Simulation summary

Q: What does RPBE + harmonic transition-state theory on rescaled rev-vdW-DF2 geometries and vibrations give for S penetration into Ti(0001) (S coverage 1.9 atoms/nm², from the most stable surface site to the most stable subsurface site up to 2.15 Å deep) (remark: not checked against measurements; magnetic, but relaxed without spin; a whole plane shifted sideways, so it may depend on the slab's size; rough, as the saddle is mainly a motion of other atoms)?
A: The base-10 logarithm of the rate constant in s⁻¹ at 200 °C is -6.8, the base-10 logarithm of the rate constant in s⁻¹ at 300 °C is -3.4 and the base-10 logarithm of the rate constant in s⁻¹ at 400 °C is -1.1.

Q: What does r2SCAN+rVV10 + harmonic transition-state theory on rescaled rev-vdW-DF2 geometries and vibrations give for Cl penetration into Rh(110) (Cl coverage 1.6 nm⁻², inward, lowest-energy surface site → lowest-energy site at 2.15–4.3 Å depth) (remark: not checked against measurements; a lower route may have been missed)?
A: The base-10 logarithm of the rate constant in s⁻¹ at 200 °C is -74.8, the base-10 logarithm of the rate constant in s⁻¹ at 300 °C is -59.7 and the base-10 logarithm of the rate constant in s⁻¹ at 400 °C is -49.1.

Q: What does BEEF-vdW + harmonic transition-state theory on rescaled rev-vdW-DF2 geometries and vibrations give for penetration of atomic phosphorus into the aluminum-terminated (100) surface of RuAl (P coverage 1.4 nm⁻², inward, lowest-energy surface site → lowest-energy site at 2.15–4.3 Å depth) (remark: not checked against measurements; the saddle leads to a state with a displaced host atom)?
A: The base-10 logarithm of the rate constant in s⁻¹ at 200 °C is -32.1, the base-10 logarithm of the rate constant in s⁻¹ at 300 °C is -24.4 and the base-10 logarithm of the rate constant in s⁻¹ at 400 °C is -19.0.

Task: estimate the rev-vdW-DF2 + harmonic transition-state theory result for outward diffusion of O at the Ru(10-11) surface (1.5 O atoms/nm², from its most stable site up to 2.15 Å deep to that on the surface) (remark: this method missed its lab check).
Answer: base-10 logarithm of the rate constant in s⁻¹ at 200 °C 12.7, base-10 logarithm of the rate constant in s⁻¹ at 300 °C 12.8 and base-10 logarithm of the rate constant in s⁻¹ at 400 °C 12.9

Task: estimate the BEEF-vdW + harmonic transition-state theory on rescaled rev-vdW-DF2 geometries and vibrations result for near-surface N out-diffusion in W(110) (N coverage 10.5 nm⁻² (6 per cell), least strongly bound atom, lowest-energy site at depth 2.15–4.3 Å → lowest-energy subsurface site at depth ≤ 2.15 Å, others stay on the surface) (remark: not checked against measurements).
Answer: base-10 logarithm of the rate constant in s⁻¹ at 200 °C 0.2, base-10 logarithm of the rate constant in s⁻¹ at 300 °C 2.5 and base-10 logarithm of the rate constant in s⁻¹ at 400 °C 4.0

Q: What does BEEF-vdW + harmonic transition-state theory on rescaled rev-vdW-DF2 geometries and vibrations give for near-surface H out-diffusion in Mo(100) (outward hop (≤2.15 Å deep → surface) of the weakest-bound H from a 10.1 nm⁻² layer (8 per cell), most stable site to most stable site, other adatoms kept on the surface, no tunneling correction) (remark: not checked against measurements; the saddle leads to a state with another adatom moved; almost no barrier, so only a formal rate)?
A: The base-10 logarithm of the rate constant in s⁻¹ at 200 °C is 13.0, the base-10 logarithm of the rate constant in s⁻¹ at 300 °C is 13.1 and the base-10 logarithm of the rate constant in s⁻¹ at 400 °C is 13.1.

Q: What does r2SCAN+rVV10 + harmonic transition-state theory on rescaled rev-vdW-DF2 geometries and vibrations give for F penetration into Cu(100) (F coverage 1.7 nm⁻², inward, lowest-energy surface site → lowest-energy site at 2.15–4.3 Å depth) (remark: not checked against measurements; has an imaginary mode, so a lower structure may lie near; a lower route may have been missed; the saddle leads to a state with a displaced host atom)?
A: The base-10 logarithm of the rate constant in s⁻¹ at 200 °C is -23.4, the base-10 logarithm of the rate constant in s⁻¹ at 300 °C is -17.2 and the base-10 logarithm of the rate constant in s⁻¹ at 400 °C is -12.8.

Q: What does RPBE + harmonic transition-state theory on rescaled rev-vdW-DF2 geometries and vibrations give for inward diffusion of C at the TiN(100) surface (1.4 C atoms/nm², from its most stable site on the surface to that up to 2.15 Å deep) (remark: not checked against measurements; run without spin, though it may be magnetic)?
A: The base-10 logarithm of the rate constant in s⁻¹ at 200 °C is 12.3, the base-10 logarithm of the rate constant in s⁻¹ at 300 °C is 12.4 and the base-10 logarithm of the rate constant in s⁻¹ at 400 °C is 12.4.